DFT results

Crystal; Space group; Case; Method; Remark; Result
monoclinic barium bismuth oxide; C2/m, #12; +3% biaxial strain in (001), no Poisson relaxation; PET-OMAD-S (machine-learned potential); -; "elastic strain energy 20.75 meV atom⁻¹; mean biaxial stress (tension positive) 6.329 GPa"
InSb (indium monoantimonide); Cmcm, #63; biaxial ε∥ = +2%, (100) plane; DFT (r2SCAN); doubtful; elastic strain energy 5.672 meV atom⁻¹
Pb4Pt4PdNi3; I4mm, #107; biaxial ε∥ = -3%, (100) plane; PET-OMat-S (machine-learned potential); -; "elastic strain energy 10.04 meV atom⁻¹; mean biaxial stress (tension positive) -3.402 GPa"
PdPt5Ta4; P4/mmm, #123; +4.5% uniaxial strain parallel to [100]; EAM (force field); -; "elastic strain energy 15.70 meV atom⁻¹; stress along the uniaxial loading direction (positive for tension) 5.542 GPa"
hcp elemental ruthenium; P6_3/mmc, #194; uniaxially strained by +1.5% along [11-20], zero transverse strain; GFN1-xTB (tight binding); -; "elastic strain energy 4.265 meV atom⁻¹; stress along the uniaxial loading direction (positive for tension) 5.597 GPa"
corundum-type Ta2Mg4O9; -; +2% biaxial strain in (11-20), no Poisson relaxation; SevenNet-l3i5 (machine-learned potential); -; "elastic strain energy 8.892 meV atom⁻¹; mean biaxial stress (tension positive) 6.150 GPa"
GaZnNO; Pca2_1, #29; uniaxially strained by +3% along [100], zero transverse strain; PET-OMat-S (machine-learned potential); -; "elastic strain energy 8.199 meV atom⁻¹; stress along the uniaxial loading direction (positive for tension) 7.154 GPa"
SC16 GaAs; Pa-3; -4.5% uniaxial strain along [111]; CAM-B3LYP; -; "elastic strain energy 20.81 meV atom⁻¹; stress along the uniaxial loading direction (positive for tension) -6.952 GPa"
ordered In0.75Ga0.25As; Amm2, #38; +4.5% biaxial strain in (001), no Poisson relaxation; hybrid DFT (HSE06); -; "elastic strain energy 42.76 meV atom⁻¹; mean biaxial stress (tension positive) 4.487 GPa"
PdN2F14; I4/m, #87; +4.5% biaxial strain in (001), no Poisson relaxation; rev-vdW-DF2; -; "elastic strain energy 5.216 meV atom⁻¹; mean biaxial stress (tension positive) 1.365 GPa"
carbon dioxide phase I; -; -1.5% uniaxial strain parallel to [110]; rev-vdW-DF2; -; "elastic strain energy 0.332 meV atom⁻¹; stress along the uniaxial loading direction (positive for tension) -0.213 GPa"
ordered Si0.5Sn0.5; P-3m1, #164; -1% uniaxial strain parallel to [11-20]; DFT (PBEsol); -; "elastic strain energy 0.885 meV atom⁻¹; stress along the uniaxial loading direction (positive for tension) -1.049 GPa"